Simulation summary

Crystal; Symmetry; Case; Functional; Remark; Result; experiment
ordered Sn0.5Si0.5O2; P-421m; titanium at the tin position, 1/4 substitution; GGA-PBEsol; doubtful; ΔE_sub -4.23 eV; -
Sn3SSe5; -; bismuth at the selenium position (site 3 of 5) in a sheet, 1/15 substitution; HSE06; doubtful; ionization potential (IP) 5.35 eV; -
monoclinic HfO2; -; (010) surface, 7.7 Å thick; GGA-PBEsol; -; E_surf 2.73 J/m^2; -
InN; F-43m; (110) surface, 8.8 Å thick; optB88-vdW; doubtful: it includes the strain energy of another functional's geometry; E_surf 1.59 J/m^2; -
TiRuO4; P-421m; neutral titanium vacancy, supercell of 24 atoms; r²SCAN; -; "average outward movement of the atoms coordinating the defect site 0.164 Å; maximum host-atom displacement 0.251 Å"; -
Zr3MoN4; P-6m2; -; GGA-PBE; -; formation energy -1.26 eV per atom; -
GaInO3; Cm; -; GGA-PBE; -; theoretical VBM–CBM gap 1.16 eV; GaInO3 (β-Ga2O3 type, C2/m): band gap 3.3 eV (approximate)
YNbV5Sn6; Cmm2; -; GGA-PBEsol; doubtful: it includes the strain energy of another functional's geometry; mixing energy relative to YNb6Sn6 and YV6Sn6 in the P6/mmm structure 9.716 meV/atom; -
WSi2; -; (110) thin film, ≈11-Å-thick layer; GGA-PBEsol; -; work function 4.39 eV; -
SnSi5; Imm2; (010) surface, 5.9 Å layer with hydrogen surface passivation; HSE06@PBE; -; ionization potential (IP) 4.69 eV; -
ordered HfS1.5Se0.5; Cm; -; r2SCAN+D3(BJ)+SOC; -; volume per atom 23.1 Å³ per atom; -
CuAuSn; -; (001) thin film, ≈13-Å-thick layer; WC; -; density of electronic states g(E) within roughly 0.2 eV on either side of the Fermi level 0.339 states/eV per atom; -
GeCSi10; Cm; -; r²SCAN; doubtful: it includes the strain energy of another functional's geometry; mixing energy relative to GeSi5 and CSi5 in the C2/m structure -10.91 meV/atom; -
Ga4C; R-3m; neutral lithium in an interstitial position, 30-atom host supercell, Ga-rich regime; PET-MAD-S 1.6 (machine-learned potential); -; defect formation energy -0.92 eV; -
PbSnBr4; -; sheet; GGA-PBE; -; electron affinity 4.32 eV; -
ordered W0.5Mo0.5S1.5Se0.5; Pm; 2D sheet, 2 ML; optB86b-vdW; -; m_h* (harmonic average over directions) 1.131 m_0; -